First-principles data

Q: What does PBEsol give for Fe4Co2Pt5Ni5 in #38?
A: The density of states within about 0.4 eV of the Fermi level is 0.867 states/eV per atom, the spin polarisation near the Fermi level is -48.00 % and the largest spin moment on one atom is 2.986 μB.

Q: What does rVV10 give for a tin-on-tellurium substitution (SnTe) in 1T-NbTe2 (x_Sn = 25%)?
A: The density of states within about 0.4 eV of the Fermi level is 0.636 states/eV per atom.

Q: What does r2SCAN give for LaPd8In2 in #2?
A: The density of states within about 0.4 eV of the Fermi level is 0.389 states/eV per atom.

Task: estimate the r2SCAN+rVV10 result for a neutral Al vacancy (next to 4 Al, 4 Pt and 4 W) in WPtAl in I-4m2 (24-atom cell).
Answer: density of states within about 0.4 eV of the Fermi level 0.501 states/eV per atom

Task: estimate the WC result for ZrTa4Nb3N8 in #156 (remark: doubtful).
Answer: density of states within about 0.4 eV of the Fermi level 0.253 states/eV per atom

Q: What does SOGGA give for Zr4Au2ZnHg in #65?
A: The density of states within about 0.4 eV of the Fermi level is 0.940 states/eV per atom.

Task: estimate the HSE12 result for an indium-on-palladium substitution (InPd) in Fe2RhPd in #123 (1 of 8 replaced).
Answer: density of states within about 0.4 eV of the Fermi level 0.301 states/eV per atom, net spin moment of the cell 0.001 μB and largest spin moment on one atom 3.592 μB

Task: estimate the PBEsol result for the neutral antimony vacancy (VSb) in AuNiSb in #216 (cell size N_atoms = 24).
Answer: density of states within about 0.4 eV of the Fermi level 0.631 states/eV per atom

Task: estimate the LDA result for the neutral copper vacancy (VCu) in AgCuSnTe3 in #11 (cell size N_atoms = 24) (remark: doubtful: the cells may differ in a second way, such as a distortion that only some of them made, so their differences needn't come from the stated change).
Answer: density of states within about 0.4 eV of the Fermi level 0.496 states/eV per atom

Task: estimate the PBEsol result for Nb3V3Mo6Si4 in #1.
Answer: density of states within about 0.4 eV of the Fermi level 0.491 states/eV per atom and energy of mixing from V3Mo3Si2 and Nb3Mo3Si2 in the R32 structure 23.38 meV/atom

Task: estimate the r2SCAN+SOC result for a palladium-on-copper substitution (PdCu) in RbCuTe3 in #15 (1 of 6 replaced).
Answer: density of states within about 0.4 eV of the Fermi level 0.356 states/eV per atom

Task: estimate the MS-B86bl result for Pt substituting for Al in purple plague (AuAl2) in Fm-3m (1 in 16).
Answer: density of states within about 0.4 eV of the Fermi level 0.340 states/eV per atom

Q: What does PBEsol give for the neutral arsenic self-interstitial (As_i) in La2Ir4InAs3 in #115 (cell size N_atoms = 30)?
A: The density of states within about 0.4 eV of the Fermi level is 0.531 states/eV per atom.

Task: estimate the r2SCAN+SOC result for an aluminum-on-silicon substitution (AlSi) in monoclinic Pt3Si (1 of 8 replaced).
Answer: density of states within about 0.4 eV of the Fermi level 0.361 states/eV per atom

Q: What does HISS give for CaMnNiP2 in #119?
A: The density of states within about 0.4 eV of the Fermi level is 0.209 states/eV per atom.

Task: estimate the LDA result for Hf2Zr3Se7Te3 in P1.
Answer: density of states within about 0.4 eV of the Fermi level 0.228 states/eV per atom